SnZnSeTe (P4/mmm) | PET-MAD-S 1.6 (machine-learned potential) | volume: 25.5 Å3/atom
TiCrO2 (P-3m1) | PBE (remark: doubtful) | magnetization M: 1.02 μB/atom
Li2TaOsSe6 (R3) | LDA | theoretical Eg: 0.00 eV
ordered Ba0.75Sr0.25Si2 (R32), (11-20) biaxial strain, ε = +0.8% | PBEsol | volume: 24.4 Å3/atom
In3P2As (C2221) | MS2 (remark: doubtful: it includes the strain energy of another functional's geometry) | formation enthalpy: -0.21 eV/atom
ordered Sn0.4Si0.6 (R3m) | PET-OMat-S (machine-learned potential) | formation enthalpy: 0.16 eV/atom
HfWSi2 (P4/mmm) | PBEsol | theoretical Eg: 0.00 eV
ZnTlGaO4 (R3m), P = 1.5 GPa | WC | electron band mass: 0.13 m0
Cu2GaAlO4 (P-3m1) | PBEsol | electron band mass: 0.54 m0
HfZr2TiO8 (P-4m2), P = 8 GPa | PBEsol | theoretical Eg (direct): 2.378 eV
TaTi3Si4 (Pmmm), (100) biaxial strain, ε = -0.5% | PBE | unit-cell parameter a: 3.611 angstrom | length of lattice vector b: 4.381 angstrom | lattice parameter c: 7.530 angstrom | crystal density: 6.090 g cm⁻³ | average nearest-neighbor distance ⟨dNN⟩: 2.601 angstrom | shortest Ti nearest-neighbour distance: 2.583 angstrom
MnFe2Co3 (Cmmm) | r2SCAN | magnetization M: 2.33 μB/atom
ZrPt2NiGe4 (Pm) | LDA | density of electronic states g(E) within roughly 0.2 eV on either side of the Fermi level: 0.510 states/eV per atom
Ca3ZnF8 (Cmmm) | AM05 | electron band mass: 0.62 m0
AgAlTe2O8 (P2/c) | PBEsol | formation enthalpy: -1.29 eV/atom
AuAlI4 (R-3m), P = 2 GPa | PBE+D3(BJ) | theoretical Eg: 0.00 eV
HfGe2SiO8 (Cmmm), +2.4% strain applied along the [010] axis | PBE | harmonic mean of the directional hole effective masses: 1.870 m0
ordered Cd0.5Zn0.5Se (P3m1) | r2SCAN | volume: 25.7 Å3/atom
GeSiSb2O (Cc) | PBEsol | average of the 3 shortest interatomic distances from the Sb site: 2.654 angstrom
wurtzite SnC | LDA | theoretical Eg (direct): 1.002 eV
GaSe, nanosheet, in-plane εxx = εyy = +0.8% | PBE | energy difference ΔE with respect to the unstrained lattice: 0.843 meV atom⁻¹ | average in-plane stress σ2D (+ tensile, − compressive): 0.656 N/m
VCo3Si8 (Cmmm) | PET-OMat-S (machine-learned potential) (remark: doubtful: it relaxed to a cell whose proportions differ from the given one's by over 8%) | bulk modulus K: 150 GPa
GeSnS2Se2, nanosheet, uniaxially strained by +2.4% along a shortest lattice vector, transverse dimensions unchanged | LDA | ionisation energy: 6.35 eV
BaNi2Ga9 (P6/mmm) | PBE | unit-cell parameter a: 8.037 angstrom | lattice parameter c: 4.017 angstrom